DFT results

r²SCAN gives orthorhombic ZrRu<sub>2</sub>SiGe (Pmmn) (superlattice, 2/2 stacking) an average distance between Ge and its 5 nearest neighbours of 2.397 Å.
rev-vdW-DF2 gives a freestanding sheet of PbAt<sub>2</sub> (double layer, interlayer rotation 180°, At at the Pb top site) a bilayer E<sub>bind</sub> per unit area of 0.202 J m⁻².
r²SCAN gives tetragonal LaPrS<sub>2</sub>Cl<sub>2</sub> (P4mm) (superlattice, 1/1 stacking) (remark: doubtful: the cell isn't fully relaxed) a net spin moment of 0.33 μB per atom.
SCAN gives hexagonal ordered V<sub>2</sub>In<sub>0.5</sub>Ga<sub>0.5</sub>C (P-6m2) (superlattice, 1/1 stacking) a density of electronic states g(E) within roughly 0.4 eV on either side of the Fermi level of 0.611 states/eV per atom.